Calculated properties

Co5NiGa6, (010)-cut slab, thickness ≈ 12 Å, indexed as {110} in the underlying cubic cell, Ru substituted for the outermost Co by r2SCAN meta-GGA -> DOS within ~0.2 eV of EF 0.540 states/eV per atom
Nb2W3Mo6 (#12), (100) surface plane, 14.2 Å slab by rMS-RPBEl -> DOS within ~0.2 eV of EF 0.635 states/eV per atom
HfPt2Cu, (100)-cut slab, film thickness ca. 8 Å, Miller indices {110} referred to the underlying tetragonal lattice by DFT-LDA -> DOS within ~0.2 eV of EF 0.847 states/eV per atom
CaAg2Ge2 (I4/mmm), (100) surface, 8.6 Å film by r2SCAN+rVV10 (remark: doubtful) -> DOS within ~0.2 eV of EF 0.412 states/eV per atom
RhCu5 (#123), (101) surface plane, 10.0 Å slab by DFT (PBEsol) -> DOS within ~0.2 eV of EF 0.636 states/eV per atom
Hf2GaN (#160) by DFT (PBEsol) -> DOS within ~0.2 eV of EF 0.350 states/eV per atom, Fermi-surface average of vF 5.098 10⁵ m/s, Hill shear modulus 110.0 GPa, Young's modulus (Voigt–Reuss–Hill average) 270.9 GPa, second-order elastic constant C11 316.6 GPa, second-order elastic constant C12 83.20 GPa
Ti3Te2 (#139) by vdW-DF2 -> DOS within ~0.2 eV of EF 1.061 states/eV per atom
IrCo (#166), (10-11) surface plane, 4.5 Å slab by DFT (PBEsol) -> DOS within ~0.2 eV of EF 1.256 states/eV per atom, spin polarization around the Fermi energy -16.20 %, largest atomic spin magnetic moment 1.792 Bohr magnetons
Au (#166), (0001) surface plane, 21.4 Å slab by rev-vdW-DF2 -> DOS within ~0.2 eV of EF 0.315 states/eV per atom
Zr4IrPt (#124), (101) surface plane, 8.4 Å slab by HSE06 hybrid DFT -> DOS within ~0.2 eV of EF 0.749 states/eV per atom
TaMo (#47), (110) surface plane, 11.7 Å slab by DFT (PBEsol) -> DOS within ~0.2 eV of EF 0.739 states/eV per atom
Al (#139), (110) surface plane, 4.0 Å slab by optB86b-vdW (remark: doubtful) -> DOS within ~0.2 eV of EF 0.549 states/eV per atom
Sr3PdCu (#11) by DFT (PBEsol) -> DOS within ~0.2 eV of EF 0.572 states/eV per atom, Hill shear modulus 13.06 GPa, Young's modulus (Voigt–Reuss–Hill average) 33.27 GPa, Poisson's ratio (Hill) 0.274, aggregate compressional wave velocity VP 3.044 km/s, polycrystalline transverse sound velocity 1.698 km/s
RhPdNiAl (F-43m), (110) surface, 6.3 Å film by HSE06 hybrid DFT -> DOS within ~0.2 eV of EF 0.198 states/eV per atom, spin polarization around the Fermi energy 13.89 %, largest atomic spin magnetic moment 1.349 Bohr magnetons
In6GaSn2 (C2/m) by optB88-vdW (remark: doubtful) -> DOS within ~0.2 eV of EF 0.412 states/eV per atom
MnAu6Ag2 (C2/m) by MS-B86bl -> DOS within ~0.2 eV of EF 0.283 states/eV per atom, spin polarization around the Fermi energy -1.79 %, largest atomic spin magnetic moment 4.227 Bohr magnetons